Calculated properties

Crystal, Space group, Theory, Principal component of the electric field gradient at the nickel site [×10²¹ V/m²], Ni quadrupolar asymmetry parameter ηQ, Ni NQCC (absolute value) [MHz], Highest NQR transition frequency for Ni [MHz]
YCoNi₂, R-3m, r²SCAN, -2.05, 0.83, 8.03, 4.46